DFT results

compound, symmetry, functional, result
trigonal Al2ZnNi2, P-3m1, r2SCAN, worst-axis ρ_0λ 12.4 ×10⁻¹⁶ Ω m²
hexagonal In3PtSr3Ge2, P-62m, r2SCAN, mean atoms-in-molecules (AIM) charge on Sr 1.34 e; mean atoms-in-molecules (AIM) charge on Pt -1.52 e; mean atoms-in-molecules (AIM) charge on In 0.08 e; mean atoms-in-molecules (AIM) charge on Ge -1.36 e
trigonal SrBa2, P-3m1, r2SCAN, Drude plasma frequency 1.61 eV; square root of the mean-square Fermi velocity 2.69 ×10⁵ m/s; interconnect figure of merit ρλ 54.1 ×10⁻¹⁶ Ω m²
monoclinic Y2TmRb3Se6, C2/m, r2SCAN+rVV10, CBM effective mass 0.53 mₑ
tetragonal AlNi9Fe2, P4/mmm, r2SCAN, volume 10.9 Å³/atom
tetragonal GaNb2, P42/mnm, r2SCAN, heat of formation -0.36 eV/atom
orthorhombic MnCs2Te2, Ibam, r2SCAN+rVV10, net magnetization 0.00 μB/atom
tetragonal Pd12Cr3Mo, P4/mmm, r2SCAN, average volume of molybdenum atoms by Bader partitioning 13.3 Å^3; average volume of chromium atoms by Bader partitioning 10.9 Å^3; average volume of palladium atoms by Bader partitioning 15.9 Å^3